Simulation summary

Task: estimate the r2SCAN result for an In atom (neighbours O at 2.06, 2.07, 2.16, 2.17 and 2.25 Å; nearest metal Ga at 2.91 Å; 6.5 Å from the defect) at an O vacancy (charge +1; the missing O was bonded to 2 In and 1 Ga; nearest metals In at 2.4 Å, In at 2.5 Å, Ga at 3.1 Å, Ga at 3.1 Å and In at 3.5 Å) in low-density amorphous structure of InGaZnO$_{4}$ at 5.24 grams per cubic centimetre (remark: not checked against measurements; a learned potential made the glass; this method's Ga and In couplings were 30 to 70% too small in two measured radicals; the isotropic part lacks core polarization; this form is never the stable one in HSE06).
Answer: isotropic hyperfine parameter a for In-115 113 MHz, principal value of A(¹¹⁵In) with the smallest magnitude 111 MHz, ¹¹⁵In hyperfine coupling tensor principal component (intermediate in magnitude) 112 MHz and largest-magnitude eigenvalue of the In-115 hyperfine matrix 117 MHz